DFT results

At the r2SCAN+rVV10//rev-vdW-DF2 level, Ni(CH₂CHCH₂)₂ on the Al-terminated (10-11) surface of Ni₂Al₃ (remark: the same calculation in rev-vdW-DF2 missed its lab check on binding energies; some starts fell apart, so it may be short-lived) shows a Gibbs adsorption energy within the harmonic approximation at 200 °C and 10 Pa of -2.18 eV, a Gibbs adsorption energy within the harmonic approximation at 300 °C and 10 Pa of -1.91 eV and a Gibbs adsorption energy within the harmonic approximation at 400 °C and 10 Pa of -1.66 eV.
According to optB88-vdW//rev-vdW-DF2, SiBrI3 adsorbed on Mo/Si-terminated tetragonal MoSi2(110) (remark: the same calculation in rev-vdW-DF2 missed its lab check on binding energies) has a Gibbs adsorption energy within the harmonic approximation at 200 °C and 10 Pa of -1.82 eV, a Gibbs adsorption energy within the harmonic approximation at 300 °C and 10 Pa of -1.54 eV and a Gibbs adsorption energy within the harmonic approximation at 400 °C and 10 Pa of -1.27 eV.
According to RPBE//rev-vdW-DF2, PF₃* on Al/Ru-terminated RuAl(110) (remark: the same calculation in rev-vdW-DF2 missed its lab check on binding energies) has a Gibbs adsorption energy within the harmonic approximation at 200 °C and 10 Pa of -0.23 eV, a Gibbs adsorption energy within the harmonic approximation at 300 °C and 10 Pa of 0.02 eV and a Gibbs adsorption energy within the harmonic approximation at 400 °C and 10 Pa of 0.26 eV.
According to rev-vdW-DF2, AlH₂F on the Al-terminated (100) surface of NiAl (remark: this method missed its lab check on binding energies) has a Gibbs adsorption energy within the harmonic approximation at 200 °C and 10 Pa of -1.32 eV, a Gibbs adsorption energy within the harmonic approximation at 300 °C and 10 Pa of -1.07 eV and a Gibbs adsorption energy within the harmonic approximation at 400 °C and 10 Pa of -0.82 eV.